Task: estimate the RPBE at r2SCAN's lattice result for the complex formed by carbon in an interstitial position and a substitutional sulfur impurity in Si-I (Cs geometry, charge q = +1).
Answer: C-S bond distance at the defect in the 64-site cell with one k-point 1.745 angstrom